Computed values

We ran r2SCAN on ordered Hf2.5Zr0.5VN4 (space group P4mm, #99) (remark: doubtful: it includes the strain energy of another functional's geometry) and found that its E_f is -1.7 eV per atom. We ran PBEsol on an Ir_Ti center in titanium(IV) oxide-II (1 in 8) and found that its total magnetization of the cell is 1 Bohr magnetons and its highest spin moment of any atom is 0.460 Bohr magnetons.